CoIn6 in P4/mmm, tetragonal, neutral In monovacancy (V_In) (site 3 of 3), 28-atom host supercell, In-rich regime by r²SCAN+rVV10 => formation energy 0.15 eV
Mg4IrPdGe2 in P-6m2, hexagonal, Sn replacing Ge (Sn_Ge) (next to 3 Ir), 25% Sn doping by TM => density of states within about 0.4 eV of the Fermi level 0.212 states/eV per atom
ZrNi3Ge2Si2 in Pm, monoclinic, neutral antisite Si on the Ge sublattice (Si_Ge) (6-fold site), 32-atom supercell, referenced to the pure elements by r²SCAN+SOC (remark: doubtful: it includes the strain energy of another functional's geometry) => formation energy -0.66 eV
Cr2AlC in R-3m, rhombohedral, (11-20) facet, d_slab = 5.6 Å by HSE12s => work function 3.96 eV
Gd5V2O12 in C2, neutral O vacancy (site 6 of 6), 38-atom cell by hybrid DFT (HSE06) => theoretical gap between filled and empty levels 2.134 eV, net spin moment of the cell 74 μB, largest spin moment on one atom 6.933 μB
YZnSn in P63/mmc, hexagonal, Bi replacing Sn (Bi_Sn), 1 of 12 replaced by r²SCAN+SOC => density of states within about 0.4 eV of the Fermi level 0.221 states/eV per atom
Ba2Ag4InSn3 in P-4m2, tetragonal, neutral antisite In on the Ba sublattice (In_Ba), 30-atom supercell, referenced to the pure elements by DFT-PBEsol => formation energy 2.79 eV
Mg2Pd in I4/mcm, tetragonal, (101) facet, d_slab = 10.5 Å by DFT (LDA) => work function 4.01 eV
NiC2N2S2 in C2/m, monoclinic, neutral N monovacancy (V_N), 42-atom host supercell by DFT (r2SCAN) => net spin moment of the cell 11 μB, largest spin moment on one atom 1.487 μB
La2Ni2GeSi in P-6m2, neutral Ge vacancy, 24-atom cell, from the pure elements by r²SCAN+rVV10 (remark: doubtful: it includes the strain energy of another functional's geometry) => formation energy 3.00 eV
BaRhB in P4/nmm, tetragonal, (100) facet, d_slab = 9.7 Å by DFT (r2SCAN) (remark: doubtful) => density of states within about 0.2 eV of the Fermi level 0.654 states/eV per atom
CeCoSb2 in P4/nmm, tetragonal, (101) facet, d_slab = 7.8 Å by DFT (LDA) => magnetic moment 0.13 μB/atom
K2NiF4 in I4/mmm, tetragonal, (001) facet, d_slab = 13.0 Å by DFT (r2SCAN) (remark: not the ground state) => largest spin moment on one atom 1.724 μB
YZr3 in P63/mmc by DFT-PBEsol => volume 24.1 Å³/atom
NaAsS2 in C2/c, (001) surface, 5.5 Å film by DFT-PBEsol => ionization potential 5.29 eV
Pt2PdNi4 in R3m, rhombohedral, (11-20) facet, d_slab = 4.0 Å by r²SCAN+rVV10 => density of states within about 0.2 eV of the Fermi level 0.804 states/eV per atom, spin polarisation near the Fermi level -58.65 %, largest spin moment on one atom 1.220 μB
Sr3SiO5 in P4/ncc, tetragonal by DFT (r2SCAN) => formation energy -3.22 eV/atom
SrYPb6 in Fm-3m, cubic, neutral antisite Sr on the Y sublattice (Sr_Y), 32-atom supercell, referenced to the pure elements by DFT (LDA) (remark: doubtful: it includes the strain energy of another functional's geometry) => formation energy -0.69 eV
BaSrAgSbO6 in I-4, tetragonal by LAK => volume 14.4 Å³/atom
GaScInN3 in Cc, monoclinic by DFT-PBEsol (remark: doubtful: it relaxed to a cell whose proportions differ from the given one's by over 8%) => electron effective mass 0.31 m_e
FeCuO in P4/nmm, (110) surface, 8.0 Å film by optPBE-vdW (remark: not the ground state) => density of states within about 0.2 eV of the Fermi level 0.759 states/eV per atom, spin polarisation near the Fermi level -52.82 %, largest spin moment on one atom 3.185 μB
Zr8OsRu in P-1, triclinic by BEEF-vdW => formation energy -0.26 eV/atom
KBH4 in P42/nmc, tetragonal, (100) facet, d_slab = 11.6 Å by SG4 => theoretical band gap 5.34 eV
In5N2P2Sb in I-4m2, tetragonal, (100) facet, d_slab = 7.8 Å by DFT (LDA) (remark: doubtful) => work function 4.42 eV